Within r²SCAN, a Li interstitial (Li<sub>i</sub>) in Sc<sub>3</sub>Zr<sub>5</sub>N<sub>8</sub> [R-3m] is found to have an E<sub>b</sub> of one added Li atom of -3.45 eV, an intercalation voltage for one added Li atom of -3.45 V, a volume change on inserting one Li atom of 6.6 Å^3 and a ΔM<sub>tot</sub> of the cell on adding one Li atom of 0.00 Bohr magnetons. A Li interstitial (Li<sub>i</sub>) in SrGa<sub>4</sub>O<sub>7</sub> [C2/c] was studied in r²SCAN (remark: may include the filling of a band), where its E<sub>b</sub> of one added Li atom equals 0.49 eV and its intercalation voltage for one added Li atom equals 0.49 V. Within r²SCAN, a Li interstitial (Li<sub>i</sub>) in MgAl<sub>6</sub>O<sub>10</sub> [Cm] (remark: may include the filling of a band) is found to have an E<sub>b</sub> of one added Li atom of 0.26 eV and an intercalation voltage for one added Li atom of 0.26 V. A Li interstitial (Li<sub>i</sub>) in Cd<sub>3</sub>Zn<sub>2</sub>TeSe<sub>4</sub> [Imm2] was studied in r2SCAN+rVV10 (remark: may include the filling of a band), where its E<sub>b</sub> of one added Li atom equals 0.13 eV and its intercalation voltage for one added Li atom equals 0.13 V.